DFT results

Crystal & Space group & System & Functional & Remark & Result \\
\hline
Cu₄SnGeS₆ & Cm & - & N12 & without LO-TO splitting & highest optical phonon frequency at Γ 386 cm^-1 \\
Ba4SbTe2Cl & I4/mmm & on the lattice of Sr4SbTe2Cl & HSE12s+SOC & - & theoretical minimum direct energy gap 0.431 eV \\
Na₃YO₃ & Pm3̄m & - & PET-OMAD-S (machine-learned potential) & - & bulk modulus B0 88 GPa \\
Pt₂AgAu & P2/m & (001) in-plane biaxial strain of +2%, no out-of-plane cell relaxation & SOGGA & without LO-TO splitting & highest optical phonon frequency at Γ 187 cm^-1 \\